Computed values

rhombohedral Bi in R-3m
functional: rSCAN
average DOS within approximately ±0.2 eV of the Fermi level: 0.078 states/eV per atom

Mg2Cu3Ag in R-3m
functional: PBE
average DOS within approximately ±0.2 eV of the Fermi level: 0.408 states/eV per atom

Sc in R-3m, -1% biaxial strain in the (0001) plane
functional: PBEsol
average DOS within approximately ±0.2 eV of the Fermi level: 1.827 states/eV per atom
mean Fermi velocity ⟨vF⟩: 2.055 10⁵ m/s
elastic strain energy: 1.917 meV per atom
average in-plane stress (tensile positive): -1.224 GPa

Mg2AgZn in Fm-3m, under 8 GPa pressure
functional: PBEsol
average DOS within approximately ±0.2 eV of the Fermi level: 0.253 states/eV per atom
mean Fermi velocity ⟨vF⟩: 12.98 10⁵ m/s